Calculated properties

amorphous SiO2 with 4.1 OH per nm², reaction O-H* + HfCl4 → O-HfCl3* + HCl at a full inhibitor layer of butylphosphonic acid (bound by BuPO3H2 + OH* → PC4H10O3* + H2O; 3.4 per nm²), less one molecule per cell,, 1.45 nm² cell, gas at 10 Pa
functional: transition-state theory on HSE06-D3(BJ)//r2SCAN+rVV10
remark: not checked against measurements; one patch of a glass that a learned potential made; the slab has a lower form; with estimated vibrations
log10 of the net rate per site in s⁻¹, ignoring competing reactions (150 °C): -1.4
log10 of the net rate per site in s⁻¹, ignoring competing reactions (250 °C): 1.4
log10 of the net rate per site in s⁻¹, ignoring competing reactions (350 °C): 3.2